According to r²SCAN+rVV10, a full inhibitor layer of 1,2-ethanedithiol (bound by ethanedithiol → C2H5S2* + ½ H2) on bare TiN(100) surface (surface cell area 1.78 nm², 3.4 molecules nm⁻²) (remark: this method missed its lab check on layers' densities and losses) has a total reaction energy of the layer divided by its number of molecules of -2.02 eV and a reaction energy for returning the most weakly bound molecule to the layer of -1.91 eV.
At the optB88-vdW//r²SCAN+rVV10 level, a full inhibitor layer of trimethoxy(propyl)silane (bound by Si(nPr)(OMe)3 + H* → SiC5H13O2* + CH4O) on amorphous HfO2 with 6.7 OH per nm² (1.19 nm² cell, 2.5 molecules per nm²) (remark: r2SCAN+rVV10 missed its lab check on layers' densities and losses; one patch of a glass that a learned potential made) shows a total reaction energy of the layer divided by its number of molecules of -0.98 eV and a reaction energy for returning the most weakly bound molecule to the layer of -0.69 eV.
According to optB88-vdW//r²SCAN+rVV10, a full inhibitor layer of trimethoxy(phenyl)silane (bound by SiPh(OMe)3 + H* → SiC8H11O2* + CH4O) on amorphous Al₂O₃ with 7.2 OH per 100 Å² of surface (surface cell area 1.11 nm², 2.7 molecules nm⁻²) (remark: r2SCAN+rVV10 missed its lab check on layers' densities and losses; one patch of a glass that a learned potential made; sensitive to the site; the full layer is bonded otherwise than a lone molecule; the slab has a lower form) has a total reaction energy of the layer divided by its number of molecules of -1.02 eV and a reaction energy for returning the most weakly bound molecule to the layer of -0.95 eV.
At the r²SCAN+rVV10 level, a full inhibitor layer of butylphosphonic acid (bound by BuPO3H2 + OH* → PC4H10O3* + H2O) on amorphous Ta₂O₅ with 4.7 OH per 100 Å² of surface (surface cell area 1.27 nm², 4.7 molecules nm⁻²) (remark: this method missed its lab check on layers' densities and losses; one patch of a glass that a learned potential made; sensitive to the site; the slab has a lower form) shows a total reaction energy of the layer divided by its number of molecules of -1.20 eV and a reaction energy for returning the most weakly bound molecule to the layer of -0.99 eV.